crystal; space group; functional; average DOS within approximately ±0.4 eV of the Fermi level [states/eV per atom]; Hf2IrAl8–Ti2IrAl8 mixing energy (P4/mmm endmembers as reference) [meV per atom]
HfTi3Ir2Al16 intermetallic; I4mm, no. 107; HSE06; 0.338; 2.543